HfTiZr2O2 [P1], at 6 GPa | HSE03 | density of states within about 0.4 eV of the Fermi level 0.263 states/eV per atom